First-principles data

Within r2SCAN+rVV10, Sc2CdSe4(111) surface (Fd-3m, cubic) (a half layer of Sc termination above Cd) is found to have an E − E_VBM of occupied surface states of 0.11 eV and an isotropic part of the surface stress tensor (positive for tension) of -0.1 N/m.

Sr2P6O17(001) surface (P2_1, monoclinic) (O termination above PO3 (out of PO4), a half layer of P, O (out of PO4) and Sr) was studied in DFT-r2SCAN, where its E − E_VBM of occupied surface states equals 1.24 eV, its depth of empty surface states below the conduction band minimum equals 0.41 eV and its isotropic part of the surface stress tensor (positive for tension) equals -0.4 N/m.

The (011) surface of K2NaGaP2 (Ibam) (ending in P over K) was studied in r2SCAN+rVV10, where its E − E_VBM of occupied surface states equals 0.21 eV and its isotropic part of the surface stress tensor (positive for tension) equals 0.2 N/m.

CaBa2Te3(10-10) surface (P-3m1, trigonal) (BaTe termination above CaTe) was studied in r2SCAN+rVV10, where its E − E_VBM of occupied surface states equals 0.61 eV and its isotropic part of the surface stress tensor (positive for tension) equals 0.4 N/m.

The (01-12) facet of chromium trifluoride (CrF3) (R-3c, rhombohedral) (a half layer of F termination above F and Cr) was studied in r2SCAN+U, where its E − E_VBM of occupied surface states equals 1.06 eV, its depth of empty surface states below the conduction band minimum equals 0.68 eV and its isotropic part of the surface stress tensor (positive for tension) equals -0.1 N/m.

Al2InN3(310) surface (Cmc2_1, orthorhombic) (InAlN2 termination above Al) was studied in DFT-r2SCAN, where its E − E_VBM of occupied surface states equals 0.47 eV, its depth of empty surface states below the conduction band minimum equals 0.59 eV and its isotropic part of the surface stress tensor (positive for tension) equals -1.4 N/m.

Within DFT-r2SCAN, spinel magnesium indium oxide(100) surface (Fd-3m, cubic) (a half layer of Mg termination above In2O4) is found to have an E − E_VBM of occupied surface states of 0.45 eV and an isotropic part of the surface stress tensor (positive for tension) of 0.7 N/m.

Within r2SCAN+U+rVV10, MnSeO4·5H2O(01-1) surface (P-1, triclinic) (H (out of OH2) termination above H, O, OH (out of O2H), H, O (out of O2H), O, SeH2, OH (out of OH2) and H) is found to have an E − E_VBM of occupied surface states of 0.16 eV and an isotropic part of the surface stress tensor (positive for tension) of 0.1 N/m.